compound; space group; system; method; result
Cu2NiSiTe4; I-42m; (110) facet; r²SCAN; surface energy γ 0.4 J m-2
CrSiTeO8; C2221; -; r²SCANh; theoretical E_gap 3.4 eV
LiGdAg2Ir2(SO4)6; Cc; -; HSE; theoretical E_gap 4.1 eV
Mg6SbPN2; Fm-3m; -; HSE; theoretical direct gap E_g^dir 2.02 eV
Ba3SrGe2; Pmc21; (110) facet; r²SCAN; surface energy γ 0.5 J m-2
Cr3Ge2O7Cl3; R3m; -; r²SCAN+U+rVV10; magnetization M 0.0 μB/atom
Cs3Nb9Sb7; P-6m2; -; r²SCAN+rVV10; average volume per atom 28 Å3/atom
Ca3Cu2O4Cl2; I4/mmm; -; a learned potential, on slabs that it relaxed and DFT didn't; "⟨γ⟩_Wulff (MLIP-relaxed slabs, not DFT-relaxed) 0.44 J m-2; Wulff area fraction of the main facet family from slabs relaxed with a machine-learning potential but not with DFT 71 %; flatness of the Wulff polyhedron based on surface slabs relaxed only with a machine-learned force field 4.71; Wulff shape elongation (MLIP-relaxed slabs, no DFT relaxation) 1; Wulff shape sphericity (MLIP-relaxed slabs, no DFT relaxation) 0.63"
MnAl7Nb7WO32; Pm; -; r²SCAN; magnetization M 0.0 μB/atom
Pt3Ag2P; P4332; -; GGA-PBEsol; theoretical E_gap 0.0 eV
CaPbW2O8; I-4; -; r²SCAN; formation enthalpy -2.5 eV atom⁻¹
HoCuZn2O4; P-3m1; (10-10) surface; r²SCAN; surface energy γ 0.9 J m-2
YSc2Ge6SbTe12; C2/m; (101) facet; r²SCAN+rVV10; surface energy γ 0.5 J m-2
Cs2CuSc3Se6; P321; -; HSE; theoretical E_gap 1.8 eV
BaLaMgSbO6; Pc; O vacancy defect; the study of a defect in HSE06 (with r²SCAN's lattice and size correction); "donor level below the CBM (HSE06) 2.37 eV; distance of the deepest anion-vacancy transition level from the closest band edge in HSE06 2.37 eV"
Si2P2H7; P-1; -; r²SCAN; formation enthalpy 0.0 eV atom⁻¹